| formula | symmetry | functional | electron effective mass along a [m_e] | me*[001] [m_e] | electron effective mass along b [m_e] |
|---|---|---|---|---|---|
| Ge(SH)2S | Imm2 | r²SCAN+rVV10 | 0.18 | 1.0 | 1.5 |